## hydroxylated α-Al2O3 (0001) facet with bridge-bonded OH at a surface concentration of 15.3/nm², surface O atom (bonded to 2 Al, and to Al of the adsorbate; level with the adsorbate-free surface's top heavy atom; one of 2 alike) beside the adsorbed product of the step (O)2AlCl* + H2O → (O)2Al(OH)* + HCl (earlier: AlCl3 monomer binds at O-H and loses Cl as HCl, then the grafted group loses Cl as HCl to another O-H), at a coverage of 0.73/nm²
r2SCAN ΔSCF on r2SCAN+rVV10 geometries results
remark: its lab check passed, but had no case like this; the product may have lower forms
O 1s BE (vs. E_vac of the adsorbate-free surface, one-point calibration to experiment): 534.10 eV
O 1s BE shift from the substrate signal: -0.14 eV
initial-state contribution to the O 1s core-level shift relative to the substrate peak: -0.65 eV
ΔBE_final(O 1s) vs. substrate peak: 0.51 eV

## α-cristobalite SiO2(101) with 4.9 Q³ silanols/nm², O atom (in Cl2H2O2V; bonded to H and V; accepting an H bond from O; one of 2 alike) of the adsorbed product of the step O-VOCl2* + H2O → O-VCl2(OH)2* (earlier: VOCl3 binds at O-H and loses Cl as HCl), at a coverage of 0.61/nm²
PBEsol ΔSCF on r2SCAN+rVV10 geometries results
remark: its lab check passed, but had no case like this; the product may have lower forms
O 1s BE (vs. E_vac of the adsorbate-free surface, one-point calibration to experiment): 537.46 eV
O 1s BE shift from the substrate signal: -0.49 eV

## hydroxylated monoclinic HfO2(-111) surface (2.3 terminal OH/nm², 2.3 bridging OH/nm²), surface O atom (bonded to 2 Hf, and to Ge of the adsorbate; 0.7 Å below the adsorbate-free surface's top heavy atom) beside reacted GeCl4 (split into Cl3Ge (on Hf and O) and Cl (on Hf)), at a coverage of 0.76/nm²
HSE06 ΔSCF on r2SCAN+rVV10 geometries results
remark: its lab check passed, but had no case like this; other products may be lower
O 1s BE (vs. E_vac of the adsorbate-free surface, one-point calibration to experiment): 535.41 eV
O 1s BE shift from the substrate signal: 0.22 eV

## fluorinated wurtzite ZnO(10-10) (F coverage 11.9 nm⁻²), surface O atom (bonded to 2 Zn, and to B of the adsorbate; 1.5 Å below the adsorbate-free surface's top heavy atom) beside reacted BCl3 (split into BCl2 (on O) and Cl (on Zn)), at a coverage of 0.75/nm²
r2SCAN ΔSCF on r2SCAN+rVV10 geometries results
remark: its lab check passed, but had no case like this; the surface is metastable, as it has a lower form; other products may be lower
O 1s BE (vs. E_vac of the adsorbate-free surface, one-point calibration to experiment): 538.79 eV
O 1s BE shift from the substrate signal: 1.62 eV
initial-state contribution to the O 1s core-level shift relative to the substrate peak: 0.72 eV
ΔBE_final(O 1s) vs. substrate peak: 0.90 eV